Calculated properties

With r²SCAN+rVV10, we obtain for CoRuBr6 [C2/m, monoclinic] a mean distance from the Co site to its 4 nearest neighbours of 2.407 Å.